Computed values

formula  case  method  remark  Mo 3d5/2 BE (vs. EF, one-point calibration to experiment) [eV]  EB(Mo 3d5/2) − EB(substrate Mo 3d5/2) [eV]  Mo 3d5/2 initial-state shift vs. the substrate line [eV]  final-state component of the Mo 3d5/2 CLS (referenced to the substrate line) [eV]
adsorbate-free Mo(110)  surface Mo atom (bonded to 10 Mo, and to O of the adsorbate; 0.2 Å above the adsorbate-free surface's top heavy atom; one of 2 alike) beside intact adsorbed W(CO)6, adsorbed at a surface density of 0.89 × 10¹⁴ per cm²  r2SCAN ΔSCF on r2SCAN+rVV10 geometries  its lab check passed, but had no case like this; partly dissociated, with a bond stretched by over 18%  227.80  -0.10  0.06  -0.16